Calculated properties

Pb₂Bi₂Se₅ [P3̄m1, trigonal], +1% (0001) biaxial strain / HSE06@PBE / calculated band-gap energy 0.76 eV
bismuth selenide [Pnma, orthorhombic], (010)-plane biaxial strain: -4.5%, cell clamped out of plane / PBE+D3(BJ) / harmonic average of the effective mass of holes over crystal directions 0.843 mₑ / strain-induced change in total energy 36.95 meV/atom / average in-plane stress (tensile positive) -5.463 GPa; vs expt.: unstrained Bi2Se3 (R-3m): hole mass = 0.12 m_e